First-principles data

Crystal & Symmetry & Case & Theory & Remark & Result \\
\hline
alpha-Al$_{2}$O$_{3}$ & R$\bar{3}$c & C-H pair (C$_{O}$–H$_{i}$), charge +1, C1 symmetry, local vibrational mode: the 2nd highest of 3, a bend or wag of H across its bond to C & DFT-r2SCAN & - & kinetic energy distribution (KED) fraction for the H atom in the defect 0.93; mode kinetic energy fraction on Al at 1.89 Å from the defect's H 0.02; mode kinetic energy fraction on Al at 1.90 Å from the defect's H 0.02; polar angle θ of the displacement relative to c (defect H) 57 deg \\
bare Ru(0001) & - & reaction HfCp(NMe2)3 → C11H22HfN3* + H* (by C-H scission; HfCp(NMe2)3 = (cyclopentadienyl)tris(dimethylamido)hafnium) at a full inhibitor layer of trichloro(propyl)silane (bound by Si(nPr)Cl3 → SiC3H7Cl* + 2 Cl*; 1.3 per nm²), 1.57 nm² cell & r²SCAN+rVV10 & the inhibitors move aside, over an unknown barrier & reacting C-H distance at the transition state 1.55 Å; reacting H-Ru distance at the transition state 1.66 Å; reacting C-Ru distance at the transition state 2.07 Å \\
β-Si$_{3}$N$_{4}$ & - & C-vacancy pair (C$_{Si}$–V$_{N}$), charge 0, spin 1/2, on the N site with 3 Si at a mean 1.73 Å, about Cs symmetry, nucleus: Si with 3 N at 1.76 to 1.79 Å, 3.34 Å from the atom with the most spin & DD-PBE0 on HSE06 geometries & - & spin-up minus spin-down electron count in the atom's Voronoi cell 0.013 electrons \\
gas-phase DEA pathway from VO(NH$_{2}$)$_{2}$ to the fragment anion NH$_{2}$⁻ and its neutral counterpart VO(NH$_{2}$) & - & - & B2GP-PLYP-D3(BJ)//ωB97X-D3(BJ) & not checked against measurements & thermodynamic threshold energy at 0 K 3.63 eV \\
gas-phase dissociative electron attachment e⁻ + IrCp(CO)(NH3) → IrCp(NH3)⁻ (rearranged) + CO & - & - & r²SCAN-D4//ωB97X-D3(BJ) & not checked against measurements & thermodynamic threshold energy at 0 K 2.82 eV \\
hydroxylated monoclinic HfO2(-111), with 2.3 terminal OH and 2.3 bridging OH per nm² & - & surface O atom (bonded to 3 Hf, and to Cl of the adsorbate; 1.1 Å below the adsorbate-free surface's top heavy atom) beside intact adsorbed ClF3, coverage 0.76 per nm² & r²SCAN on r²SCAN+rVV10 geometries & partly dissociated, with a bond stretched by over 18%; at best metastable, as a reacted form is lower & initial-state Bader charge of O (no core hole) -1.07 e; QTAIM charge of O in the presence of the core hole, including the hole's charge -0.70 e \\
Sn-doped InP (F-43m, 3.1×10²⁰ cm⁻³, 1.56% of In sites substituted) & - & neutral dopant repeated periodically, cell clamped at the dopant-free r2SCAN+rVV10 lattice, SO coupling ignored & DFT-r2SCAN & not checked against measurements; the band is ill-defined at some k-points & band velocity at the Fermi surface normalized to the undoped band's (corrected for the dopant array's band folding) 1.03; spectral weight of the band crossing E$_{F}$ after unfolding 95 %; Sn band character at E$_{F}$ 6.2 %; band weight on replaced host atom (undoped, at FS) 1.0 % \\
As$_{2}$Se$_{3}$ & C2/m & As-site In, 4i lattice site, nearest-neighbour shell of 6 Se atoms, mean separation 2.68 Å & r²SCAN+rVV10 & - & Bader charge of the In atom in charge state 0 1.23 e \\
graphite(0001) & - & one impact of a neutral 42 eV Ar atom, incident along the normal, aimed at a point 0.1 Å from the middle of the widest gap between the top atoms, on a line that passes 1.32 Å from C at the top and 1.36 Å from C at the top, slab at 0 K, at the moment of the greatest force on the projectile & r²SCAN molecular dynamics & the total energy wasn't well conserved; one trajectory, not a mean & kinetic energy carried by the projectile 16.68 eV \\
low quartz (SiO$_{2}$) & - & As-Mg pair (As$_{Si}$–Mg$_{Si}$), charge 0, spin 1/2, about C1 symmetry, nucleus: Si with 4 O at 1.61 Å, 1.61 Å from the atom with the most spin & DFT-HSE06 & HSE06, which gave the structure, may spread the hole too far; the isotropic part lacks core polarization & isotropic part of the ²⁹Si hyperfine tensor 23.5 MHz; anisotropic part b of the silicon-29 hyperfine interaction (where A∥ = a + 2b) 0.72 MHz \\
clean Rh(111) & - & B atom (in B2H5; bonded to 3 H and B, and to 2 Rh of the surface; one of 2 alike) of reacted B2H6 (split into B2H5 (on Rh) and H (on Rh)), adsorbate coverage of 1.01 per nm² & RPBE ΔSCF on r²SCAN+rVV10 geometries & not checked against measurements; other products may be lower & B 1s XPS chemical shift vs. B bonded to 4 H and B in B$_{2}$H$_{6}$ vapor with the adsorbate-free substrate's work function added -2.82 eV \\
gas-phase dissociation AuCl(NH3)⁻ (in loosely held pieces) → Au(NH3)⁻ (as loosely held pieces) + Cl & - & - & ωB97M-V//ωB97X-D3(BJ) & not checked against measurements; unsure, as CCSD(T) disagrees & dissociation energy (T = 0 K) 3.10 eV \\